Simulation summary

Calculations on Ga3AsSb2 [No. 44] (uniaxial [010] strain of +1%, laterally clamped) with DFT-PBEsol yield a theoretical band gap of 0.00 eV.

With DFT-PBEsol, we obtain for Sn6S5Se [No. 164] (same cell size and shape as Pb6S5Se) a theoretical band gap of 0.00 eV.

With DFT-PBEsol, we obtain for GeSi2O6 [No. 21] (uniaxial strain ε = -2.25% along [001]) a theoretical band gap of 4.62 eV.

Calculations on Hf4Zr2SiGeO16 [No. 115] with DFT-r2SCAN yield a theoretical band gap of 4.49 eV.

With WC, we obtain for L12 Au3Ni a theoretical band gap of 0.00 eV.

Calculations on SnGeO3 [C2/m] (+1.5% biaxial strain in the (001) plane) with PBEsol+D3(BJ) yield a theoretical band gap of 0.74 eV.

With PBE0, we obtain for HgPbSe2 [No. 156] a theoretical band gap of 1.70 eV.

Calculations on KSnO3 [No. 99] with rSCAN yield a theoretical band gap of 0.00 eV.